DFT results

According to r2SCAN+rVV10, CaC2O4N4H6 [P21/c] has a number of electrons in occupied 1s states per H atom of 0.5 and a band center ε_1s − E_VBM of occupied H states of -6.83 eV.
According to r2SCAN with spin–orbit coupling, monoclinic Rb6AuH2Cl3 [C2/m] has a VB spin splitting of 0.00 meV, a valence-band spin-splitting coefficient α of 0.00 eV Å, a spin-splitting energy ΔE (CB) of 0.00 meV and a conduction band spin splitting parameter α_c of 0.00 eV Å.